Crystal & Space group & Case & Functional & Remark & Result \\
\hline
wurtzite GaN & P63mc & As on N's site next to a vacancy of Ga, charge -2, spin 1/2, about Cs symmetry, nucleus: Ga with 3 N at 1.95 to 1.97 Å and 1 As at 2.36 Å, 2.36 Å from the atom with the most spin, mean of 2 alike & PBEsol on HSE06 geometries & - & C$_{Q}$(⁶⁹Ga) 11.9 MHz; N↑ − N↓ in the atom's Voronoi cell 0.048 electrons \\
the reaction SiI3OC(CH3)(CHC(CH3)(O))* → SiI2OC(CH3)(CHC(CH3)(O))* + I* on Si-terminated CoSi2(111) & - & - & optB88-vdW//rev-vdW-DF2 & not checked against measurements; a lower, chelated state may have been missed & Δ$_{r}$E for separately adsorbed species -1.41 eV \\